| compound | symmetry | case | functional | DOS within ~0.4 eV of EF [states/eV per atom] |
|---|---|---|---|---|
| CsCu4Se3 | P4/mmm | neutral Se vacancy (4-fold site), 32-atom cell | rev-vdW-DF2 | 0.401 |